{"compound": "rhombohedral lanthanum sesquioxide", "space_group": "#148", "system": "substitutional strontium on the lanthanum site (Sr_La) (site 2 of 3), 1 in 12", "method": "hybrid DFT (HSE06)", "calculated widest gap near the Fermi level [eV]": 4.519, "calculated gap between filled and empty levels [eV]": 0.000, "net spin moment of the cell [μB]": 1, "largest spin moment on one atom [μB]": 0.164, "experimental value": "undoped La2O3 (P-3m1): band gap = 6.0 eV"}
{"compound": "monoclinic Ga₇P₂As₅", "space_group": "#8", "system": "substitutional selenium on the arsenic site (Se_As) (site 3 of 5), 1 in 10", "method": "hybrid DFT (HSE06)", "calculated widest gap near the Fermi level [eV]": 1.446, "calculated gap between filled and empty levels [eV]": 0.000}